Simulation summary

Calculations on MnIr2O5 (Pmn21) with r2SCAN+U yield a highest magnetic moment on any atom of 4.26 Bohr magnetons, a spontaneous magnetization of 0.00 T, a spin polarization ratio at the Fermi energy (absolute value) of 0.00 % and a FM stabilisation energy against the most favourable competing order of -58 meV per magnetic atom.